Computed values

AM05 predicts that beta-CuAlO<sub>2</sub> has an energy of formation of -1.9 eV/atom.